Computed values

With transition-state theory on r²SCAN+rVV10, we obtain for tris(acetylacetonato)ruthenium adsorbed on a full inhibitor layer of bis(dimethylamino)dimethylsilane (bound by SiMe2(NMe2)2 + H* → SiC4H12N* + C2H7N; 0.7 per nm²) on methyl-terminated amorphous SiO2 with residual OH (2.8 Si-CH3 and 1.4 OH per nm²), a model of SiOCH (1.45 nm² surface unit cell, gas-phase pressure of 10 Pa) (remark: not checked against measurements; crowded by its periodic images; one patch of a glass that a learned potential made; the slab may have a lower form; with estimated vibrations) a log10(θ) at adsorption-desorption equilibrium for the intact molecule, 250 °C, reactions ignored of -6.2.
Calculations on bis(acetylacetonato)dicarbonylruthenium adsorbed on a full inhibitor layer of (dimethylamino)trimethylsilane (bound by SiMe3(NMe2) → SiC5H14N* + ½ H2; 1.9 per nm²), less one molecule per cell, on clean Ru(0001) (1.57 nm² surface unit cell, gas-phase pressure of 10 Pa) with transition-state theory on r²SCAN+rVV10 (remark: not checked against measurements; with estimated vibrations) yield a log10(θ) at adsorption-desorption equilibrium for the intact molecule, 250 °C, reactions ignored of 0.0.
With transition-state theory on ωB97M-V//r²SCAN+rVV10, we obtain for (cyclopentadienyl)tris(dimethylamido)hafnium adsorbed on a full inhibitor layer of benzenethiol (bound by PhSH + NH2* → C6H5S* + NH3; 3.4 per nm²), less one molecule per cell, on amorphous Si3N4 with surface densities of 4.3 NH2 and 4.3 NH per nm² (1.16 nm² surface unit cell, gas-phase pressure of 10 Pa) (remark: not checked against measurements; one patch of a glass that a learned potential made; the slab has a lower form; with estimated vibrations) a log10(θ) at adsorption-desorption equilibrium for the intact molecule, 250 °C, reactions ignored of -6.6.
Calculations on Mo(CO)6 adsorbed on a full inhibitor layer of hexanethiol (bound by HexSH → C6H13S* + ½ H2; 6.1 per nm²), less one molecule per cell, on bare W(110) (1.48 nm² cell, gas at 10 Pa) with transition-state theory on rev-vdW-DF2//r²SCAN+rVV10 (remark: not checked against measurements; the reference layer relaxed to a lower form; with estimated vibrations) yield a log10(θ) at adsorption-desorption equilibrium for the intact molecule, 250 °C, reactions ignored of -9.4.
With transition-state theory on r²SCAN+rVV10, we obtain for tricarbonyl(trimethylenemethane)ruthenium adsorbed on clean Mo(110) (1.12 nm² surface unit cell, gas-phase pressure of 10 Pa) (remark: the adsorbed molecule has a nearly broken bond) a log10(θ) at adsorption-desorption equilibrium for the intact molecule, 250 °C, reactions ignored of 0.0.
Calculations on Mo(CO)6 adsorbed on a full inhibitor layer of (dimethylamino)dimethyl(octyl)silane (bound by SiMe2(nOct)(NMe2) + H* → SiC10H23* + C2H7N; 2.7 per nm²), less one molecule per cell, on a-Al2O3 (7.2 OH/nm²) (1.11 nm² surface unit cell, gas-phase pressure of 10 Pa) with transition-state theory on ωB97M-V//r²SCAN+rVV10 (remark: not checked against measurements; one patch of a glass that a learned potential made; the slab has a lower form; with estimated vibrations) yield a log10(θ) at adsorption-desorption equilibrium for the intact molecule, 250 °C, reactions ignored of -7.5.
Calculations on aniline adsorbed on hydroxylated monoclinic HfO2(-111) surface with 2.3 terminal and 2.3 bridging OH groups per nm² (1.31 nm² surface unit cell, gas-phase pressure of 10 Pa) with transition-state theory on optB88-vdW//r²SCAN+rVV10 (remark: not checked against measurements) yield a log10(θ) at adsorption-desorption equilibrium for the intact molecule, 250 °C, reactions ignored of 0.0.